The etch reaction LaCl3(s) + 3 NH3(g) → La(NH2)3(g) + 3 HCl(g) of LaCl3 bulk (P63/m) was studied in rev-vdW-DF2//r2SCAN+rVV10 (remark: only r2SCAN+rVV10 has a lab check's verdict), where its ΔE_rxn per atom removed (overall reaction) equals 7.52 eV.
The reaction Al* + 3 F* + 3 iPrOH(g) → Al vacancy + Al(OiPr)3(g) + 3 HF(g) at a top Al atom (originally bonded to 5 F) on α-AlF3(01-12), five-coordinated site (surface unit cell of 1.92 nm²) was studied in rev-vdW-DF2//r2SCAN+rVV10 (remark: r2SCAN+rVV10 missed its lab check on which materials etch), where its ΔE_rxn per atom removed (overall reaction) equals 6.18 eV.
The etch reaction GaF3(s) + H2(g) → GaHF2(g) + HF(g) of GaF3 bulk (R-3c) was studied in rev-vdW-DF2//r2SCAN+rVV10 (remark: only r2SCAN+rVV10 has a lab check's verdict), where its ΔE_rxn per atom removed (overall reaction) equals 2.47 eV.
The reaction Zn* + 2 F* + THF(g) → Zn vacancy + ZnF2(THF)(g) at a top Zn atom (originally bonded to 5 F) on ZnF2 (110) (surface unit cell of 1.65 nm²) was studied in RPBE//r2SCAN+rVV10 (remark: not checked against measurements), where its ΔE_rxn per atom removed (overall reaction) equals 1.39 eV.
The reaction In* + 3 F* + 3 HI(g) → In vacancy + InI3(g) + 3 HF(g) at a top In atom (originally bonded to 3 O and 3 F) on fluorinated (111)-oriented slab of bixbyite In2O3 with 3.4 × 10¹⁴ fluorine atoms per cm² (surface unit cell of 1.78 nm²) was studied in RPBE//r2SCAN+rVV10 (remark: r2SCAN+rVV10 missed its lab check on which materials etch), where its ΔE_rxn per atom removed (overall reaction) equals 1.20 eV.
The reaction Ni* + 2 F* + SiH4(g) → Ni vacancy + NiHF(g) + SiH3F(g) at a top Ni atom (originally bonded to 5 F) on NiF2(110) (1.20 nm² cell) was studied in RPBE//r2SCAN+rVV10 (remark: r2SCAN+rVV10 missed its lab check on which materials etch; a structure isn't fully relaxed), where its ΔE_rxn per atom removed (overall reaction) equals 2.71 eV.
Within ωB97M-V//r2SCAN+rVV10, the reaction Sn* + 4 F* + 2 CH3CN(g) → Sn vacancy + SnF4(CH3CN)2(g) at a top Sn atom (originally bonded to 5 O and 1 F) on fluorinated (110) surface of rutile SnO2 bearing 9.3 F atoms per nm² (surface unit cell of 1.29 nm²) (remark: not checked against measurements; sensitive to the slab's thickness) is found to have a ΔE_rxn per atom removed (overall reaction) of 4.67 eV.
The reaction Zr* + 4 F* + HI(g) → Zr vacancy + ZrF3I(g) + HF(g) at a top Zr atom (originally bonded to 6 F; already out on the surface, 6.4 Å from its lattice site) on F-covered monoclinic ZrO2(-111), 18.0 F atoms/nm² (rebuilt surface, 1.33 nm² simulation cell) was studied in rev-vdW-DF2//r2SCAN+rVV10 (remark: r2SCAN+rVV10 missed its lab check on which materials etch; the surface has many rebuilt forms, and lower ones may exist; the surface is metastable, as it has a lower form), where its ΔE_rxn per atom removed (overall reaction) equals 2.38 eV.
Within ωB97M-V//r2SCAN+rVV10, the reaction Zr* + 4 F* + 3 SiH4(g) → Zr vacancy + ZrH3F(g) + 3 SiH3F(g) at a top Zr atom (originally bonded to 6 F) on β-ZrF4(-111) (1.80 nm² cell) (remark: r2SCAN+rVV10 missed its lab check on which materials etch) is found to have a ΔE_rxn per atom removed (overall reaction) of 6.15 eV.
The reaction Cu* + Cl* + HCOOH(g) → Cu vacancy + Cu(HCOO)(g) + HCl(g) at a top Cu atom (originally bonded to 3 Cl) on CuCl (110) (surface unit cell of 1.60 nm²) was studied in ωB97M-V//r2SCAN+rVV10 (remark: r2SCAN+rVV10 missed its lab check on which materials etch; the whole slab distorted, so it may not be the real surface), where its ΔE_rxn per atom removed (overall reaction) equals 3.40 eV.
The reaction Ti* + 4 F* + 4 Ga(NMe2)3(g) → Ti vacancy + Ti(NMe2)4(g) + 4 GaF(NMe2)2(g) at a top Ti atom (originally bonded to 4 O and 2 F) on fluorinated anatase TiO2(101), with 10.3 F per nm² (1.16 nm² cell) was studied in r2SCAN+rVV10 (remark: this method missed its lab check on which materials etch), where its ΔE_rxn per atom removed (overall reaction) equals 4.82 eV.
Within ωB97M-V//r2SCAN+rVV10, the reaction Cd* + 2 F* + 2 C2H6(g) → Cd vacancy + Cd(C2H5)2(g) + 2 HF(g) at a top Cd atom (originally bonded to 7 F) on CdF2 (111) (surface unit cell of 1.50 nm²) (remark: r2SCAN+rVV10 missed its lab check on which materials etch) is found to have a ΔE_rxn per atom removed (overall reaction) of 6.36 eV.
The etch reaction ScF3(s) + en(g) → ScF3(en)(g) (en = ethylenediamine) of bulk ScF3 (Pm-3m) was studied in ωB97M-V//r2SCAN+rVV10 (remark: only r2SCAN+rVV10 has a lab check's verdict), where its ΔE_rxn per atom removed (overall reaction) equals 1.61 eV.
Within r2SCAN+rVV10, the reaction Ca* + 2 HCl(g) + 2 CO(g) → Ca vacancy holding 2 H + CaCl2(CO)2(g) at a top Ca atom (originally bonded to 5 O) on clean CaO(100) (surface unit cell of 1.37 nm²) (remark: not checked against measurements) is found to have a ΔE_rxn per atom removed (overall reaction) of -0.70 eV.
The etch reaction ZrF4(s) + iPrOH(g) → ZrF3(OiPr)(g) + HF(g) of ZrF4 bulk (C2/c) was studied in rev-vdW-DF2//r2SCAN+rVV10 (remark: only r2SCAN+rVV10 has a lab check's verdict), where its ΔE_rxn per atom removed (overall reaction) equals 2.21 eV.